DFT results

Calculations on a 5-atom Zn cluster on bare β-Si3N4(0001) (unreacted with the surface) with rev-vdW-DF2 (remark: the same calculation in r2SCAN+rVV10 missed its lab check; the surface is metastable, as it has a lower form) yield an energy of the heaped or upright form less the flat-lying form of 0.40 eV.

With r²SCAN+rVV10, we obtain for Sn_5 cluster on monolayer MoSe2 (non-reacted adsorption configuration) (remark: this method missed its lab check) an energy of the heaped or upright form less the flat-lying form of -0.79 eV.

With RPBE, we obtain for Sb4 cluster adsorbed on clean TiC(100) (non-reacted adsorption configuration) (remark: the same calculation in r2SCAN+rVV10 missed its lab check) an energy of the heaped or upright form less the flat-lying form of 1.06 eV.

With DFT (PBEsol), we obtain for a 6-atom Zn cluster on TiN(111) capped by 1 ML O occupying the N sites of the following layer (non-reacted adsorption configuration) (remark: the same calculation in r2SCAN+rVV10 missed its lab check; a larger cell may hold a lower, longer shape; an idealized termination) an energy of the heaped or upright form less the flat-lying form of -0.09 eV.

With DFT (PBEsol), we obtain for Al5 cluster adsorbed on clean TaC(100) (non-reacted adsorption configuration) (remark: the same calculation in r2SCAN+rVV10 missed its lab check; a larger cell may hold a lower, longer shape) an energy of the heaped or upright form less the flat-lying form of 0.03 eV.

Calculations on a 3-atom antimony cluster adsorbed on the hydrogen-passivated 4H-SiC(0001) surface (one H per outermost Si) (non-reacted adsorption configuration) with r²SCAN+rVV10 (remark: this method missed its lab check) yield an energy of the heaped or upright form less the flat-lying form of 0.05 eV.

With r²SCAN+rVV10, we obtain for Ta6 cluster on Pt(111) (non-reacted adsorption configuration) (remark: this method missed its lab check; a larger cell may hold a lower, longer shape; rests on an intact structure that is metastable against reacting with the surface; the program warned about an electronic state) an energy of the heaped or upright form less the flat-lying form of 0.40 eV.

With rev-vdW-DF2, we obtain for Co_6 cluster on monolayer MoTe2 (non-reacted adsorption configuration) (remark: the same calculation in r2SCAN+rVV10 missed its lab check; an atom lies within the surface; a larger cell may hold a lower, longer shape; rests on an intact structure that is metastable against reacting with the surface; the flat form isn't level) an energy of the heaped or upright form less the flat-lying form of -1.03 eV.

Calculations on Pd_2 cluster on α-cristobalite SiO2(101) functionalized with F at 4.9 per nm² (non-reacted adsorption configuration) with DFT (PBEsol) (remark: the same calculation in r2SCAN+rVV10 missed its lab check) yield an energy of the heaped or upright form less the flat-lying form of 0.67 eV.

With r²SCAN+rVV10, we obtain for Sb4 cluster adsorbed on clean RuAl(110) (non-reacted adsorption configuration) (remark: this method missed its lab check; the program warned about an electronic state; the slab's magnetism may be an artefact) an energy of the heaped or upright form less the flat-lying form of 2.56 eV.

With r²SCAN+rVV10, we obtain for a 6-atom Nb cluster on bare MgO(100) (unreacted with the surface) (remark: this method missed its lab check) an energy of the heaped or upright form less the flat-lying form of -1.08 eV.

With DFT (PBEsol), we obtain for a supported Ir_4 cluster on bare m-ZrO2(-111) (non-reacted adsorption configuration) (remark: the same calculation in r2SCAN+rVV10 missed its lab check) an energy of the heaped or upright form less the flat-lying form of -0.64 eV.